At the r²SCAN+rVV10 level, one Ru adatom at the triangular-microfaceted B step of the Re(0001) surface shows a nearest-neighbour distance to Re at the foot of the step of 2.55 angstrom, a Bader partial charge at the base of the step of -0.34 e and a magnitude of the Hirshfeld spin moment at the step's foot of 0.00 μ_B.